First-principles data

* Rb2CdF4 (space group I4/mmm): r²SCAN+D3(BJ)-ATM harmonic mean of the directional hole effective masses 0.992 mₑ
* MgSc2Sn (space group P4/mmm): WC N(E) within ~0.2 eV of EF 1.094 states/eV per atom, mean Fermi speed 2.605 10⁵ m/s
* Ag2HgSiSTe3 (space group Cm): HSEsol+SOC calculated Eg^dir 1.002 eV
* CaZn2Si2 (space group I4/mmm): GGA-PBEsol (remark: without LO-TO splitting) top zone-centre optical mode 460 cm^-1